First-principles data

Task: estimate the DFT-HSE06 result for an atomically thin sheet of HfTiS6 (+1% biaxial strain in its plane) (remark: doubtful).
Answer: E_vac − E_VBM 6.35 eV

Task: estimate the DFT-PBE result for an atomically thin sheet of HfNBr.
Answer: E_vac − E_VBM 6.06 eV

Q: What does DFT-PBEsol give for an atomically thin sheet of GeBrI (remark: doubtful)?
A: The E_vac − E_VBM is 6.29 eV.

Q: What does HSE06@PBE give for a sheet of MoSeTe (+1.2% biaxial strain in its plane) (remark: doubtful)?
A: The E_vac − E_VBM is 5.65 eV.

Task: estimate the HSE06@PBE result for an atomically thin sheet of CaH4ZnO4 (+1% biaxial strain in its plane).
Answer: E_vac − E_VBM 5.97 eV

Q: What does DFT-PBE give for a sheet of SnBi2Te4?
A: The E_vac − E_VBM is 5.02 eV.

Q: What does rev-vdW-DF2 give for an atomically thin sheet of PTeSbSe2 (remark: doubtful)?
A: The E_vac − E_VBM is 4.93 eV.

Task: estimate the RPBE result for an atomically thin sheet of HfS2.
Answer: E_vac − E_VBM 6.62 eV